DFT results

c-[C(CC)CCC(CH3)(O)CHCH]* → CH3C(O)CHCHC(CC)CC* on Ru(10-11)
functional: optB88-vdW//rev-vdW-DF2
remark: not checked against measurements
reaction energy (each species adsorbed separately): -0.19 eV

reaction CHCHCHC* + O* → CCHCHC* + OH* on the Mo(110) surface
functional: optB88-vdW//rev-vdW-DF2
remark: not checked against measurements
reaction energy (each species adsorbed separately): 0.82 eV

amorphous SiO2 with 4.1 OH per nm², reaction O-[C4H12NSi]* + MoO2Cl2 → O-MoOCl2(O[C4H12NSi])* at a full inhibitor layer of bis(dimethylamino)dimethylsilane (bound by SiMe2(NMe2)2 + H* → SiC4H12N* + C2H7N; 2.1 per nm²), less one molecule per cell,, 1.45 nm² cell
functional: optB88-vdW//r2SCAN+rVV10
remark: not checked against measurements; one patch of a glass that a learned potential made; the reference layer relaxed to a lower form; the slab has a lower form
reaction energy (from the separated reactants to the adsorbed products): -0.45 eV